First-principles data

Formula	Case	Functional	Remark	Log10 of the uptake rate on TiN(100) over that on Al2O3 (150 °C)	Log10 of the uptake rate on TiN(100) over that on Al2O3 (250 °C)	Log10 of the uptake rate on TiN(100) over that on Al2O3 (350 °C)
TiN(100) (bare) versus OH-terminated a-Al₂O₃ at 7.2 per nm²	initial uptake of dicarbonyl(methylcyclopentadienyl)(nitrosyl)molybdenum after the inhibitor acetic acid (100 Pa; a layer with a one-molecule gap in each cell wherever it stays), precursor at 10 Pa	transition-state theory on rev-vdW-DF2//r²SCAN+rVV10 (no better than guessing on published processes)	this method missed its lab check on sticking probabilities; first steps on ideal surfaces, not a film's selectivity; one patch of a glass that a learned potential made; the slab has a lower form; this approach missed its lab check on selectivity; uptake on Al2O3 is rough; uptake on TiN(100) may be too low	15.5	12.0	9.5